First-principles data

With r2SCAN, we obtain for Ba2CN2BrCl in Cm a cell volume per atom of 25.9 Å³/atom.

Calculations on Al4N3As in P3m1 (at a pressure of 3 GPa) with r2SCAN yield a density of states N(E) averaged over approximately EF ± 0.2 eV of 0.114 states/eV per atom.

With rev-vdW-DF2, we obtain for B5Al2P4As3 in R3m a density of states N(E) averaged over approximately EF ± 0.4 eV of 0.096 states/eV per atom.

Calculations on CuIn4AlTe8 in P-42m with PET-OMat-S (machine-learned potential) (remark: without LO-TO splitting) yield a highest optical phonon frequency at Γ of 302 1/cm.

With r2SCAN, we obtain for MnAlSn in Pnma ((001) in-plane biaxial strain of -0.8%) a min. optical phonon freq. at Γ (imag. as negative) of 101.4 1/cm.

With HSE06, we obtain for strontium indate in Fd-3m a theoretical Eg^dir of 3.312 eV. In the lab, SrIn2O4 (tunnel structure, Pnma) shows a band gap of 3.6 eV.

Calculations on LiAu5Al in P4/mmm with PET-OMat-S (machine-learned potential) yield a Hill-averaged shear modulus GH of 21.82 GPa, an E_Hill of 61.04 GPa, a C11 of 134.0 GPa, a C12 of 66.75 GPa, a C13 of 96.09 GPa and a C33 of 124.3 GPa.

With PBEsol, we obtain for La4O4TeS in Cmmm an isotropic aggregate VP of 4.275 km s⁻¹, a transverse sound velocity vt of the polycrystalline aggregate of 2.180 km s⁻¹ and a θD from the mean sound velocity of 266.0 K.

Calculations on NaBrCl2 in R-3m with PBEsol yield an E_f of -0.91 eV per atom.

With HSE06, we obtain for ordered Sn0.25Ge0.125Si0.625 in P3m1 ((0001) in-plane biaxial strain of -1.6%) a min. optical phonon freq. at Γ (imag. as negative) of 49.32 1/cm.

Calculations on Ni3Zn in Pm-3m with LDA yield a density of states N(E) averaged over approximately EF ± 0.2 eV of 1.176 states/eV per atom, a mean magnitude of the group velocity on the Fermi surface of 2.252 10⁵ m/s, a spin polarization around the Fermi energy of -32.40 % and a max. atomic spin moment ms of 0.404 μ_B.

With PBEsol, we obtain for Mo6RuCo in Pm-3 a density of states N(E) averaged over approximately EF ± 0.2 eV of 1.268 states/eV per atom, a spin polarization around the Fermi energy of -0.72 %, a Hill-averaged shear modulus GH of 105.6 GPa, an E_Hill of 281.4 GPa, a C11 of 504.8 GPa and a C12 of 167.8 GPa.

Calculations on KAgC2 in P4/mmm with r2SCAN yield an a of 4.252 Å, a c of 5.297 Å, a ρ of 2.965 g/cm^3 and a mean distance to the closest neighbouring atom of 1.894 Å.

Calculations on ordered Hg0.75Zn0.25S0.25Te0.75 in R3m with r2SCAN (remark: without LO-TO splitting) yield a highest optical phonon frequency at Γ of 268 1/cm.

Calculations on La2InGe in Amm2 with SevenNet-0 (machine-learned potential) yield a min. optical phonon freq. at Γ (imag. as negative) of 45.57 1/cm.

With rVV10, we obtain for ZrCl3Br in Pmn2_1 (in the SnCl3Br lattice) a theoretical Eg^dir of 3.628 eV.

Calculations on Hf3Rh6Zn2Ga in Immm with TM yield a cell volume per atom of 15.0 Å³/atom.

Calculations on MnSe in Cmc21 with PBEsol+U yield a max. atomic spin moment ms of 4.432 μ_B.

Calculations on Sn2Sb2Te3Se2 in Cm with HSE06 yield a cell volume per atom of 31.7 Å³/atom.

Calculations on TaCuGeSi in P4/nmm (on the lattice of HfCuGeSi) with HSEsol yield a theoretical VBM–CBM gap of 0.00 eV.

Calculations on MgRuGa in I4mm with PBEsol yield a cell volume per atom of 15.2 Å³/atom.

Calculations on SrMg2Ti2O7 in Imm2 (-2% axial strain in the [100] direction) with rigid-ion Morse (force field) (remark: doubtful) yield a strain-induced change in total energy of 1.315 meV per atom and a longitudinal stress in uniaxial tension (+) or compression (−) of -1.835 GPa.

Calculations on Nb3Mo3CuAl in R3 with HSE06 yield a cell volume per atom of 15.8 Å³/atom.

Calculations on NaICl in P1 with r2SCAN (remark: without LO-TO splitting) yield a highest optical phonon frequency at Γ of 284 1/cm.